Ga2AlZn3Hf (No. 1) / PET-MAD-S 1.6 (machine-learned potential) / energy of formation: -0.2 eV per atom
NbTaLu2O8 (No. 3) / SevenNet-l3i5 (machine-learned potential) / energy of formation: -3.2 eV per atom
Zn2Hg2MgTe5 (No. 20) / DFT (PBEsol) (remark: doubtful: it relaxed to a cell whose proportions differ from the given one's by over 8%) / energy of formation: -0.4 eV per atom
NaBrF6 (No. 166) / RPA@r²SCAN (remark: doubtful: it includes the strain energy of another functional's geometry) / energy of formation: -1.2 eV per atom